reaction Rh(EtCp)(CO)2(g) + 41/2 H2O2(g) → Rh(s) + 9 CO2(g) + 25 H2O(g) by ωB97M-V with measured sublimation enthalpies (remark: this method missed its lab check) -> reaction enthalpy at 298 K -67.75 eV
reaction Ru(acac)2(CO)2(g) + 18 O3(g) → Ru(s) + 12 CO2(g) + 7 H2(g) + 18 O2(g), acac: acetylacetonate by ωB97M-V with measured sublimation enthalpies (remark: this method missed its lab check) -> reaction enthalpy at 298 K -70.81 eV